Within DFT (PBE), a nanosheet of NbHfS4 is found to have a lattice constant a of 3.494 Å, a cell length b of 6.090 Å, a mean NN distance of 2.503 Å, a vertical distance between the top and bottom atoms of 3.018 Å, a shortest Nb–X distance (X in the first shell) of 2.491 Å and a distance from niobium to the furthest atom in its first coordination sphere of 2.501 Å.
Within r²SCAN+rVV10, tetragonal NbPbBa2O6 (space group P4/mmm, tetragonal) (remark: doubtful: it includes the strain energy of another functional's geometry) is found to have a formation enthalpy of -2.68 eV/atom.